Simulation summary

Q: What does HSE06 give for S5SeY4 [Cm] (remark: doubtful: it includes the strain energy of another functional's geometry)?
A: The Y2Se3–Y2S3 mixing energy (C2/m endmembers as reference) is -1.911 meV per atom.